Calculated properties

Crystal, Space group, Functional, Volume [Å³ per atom]
Sc(SeH)Se, #31, r2SCAN+rVV10, 21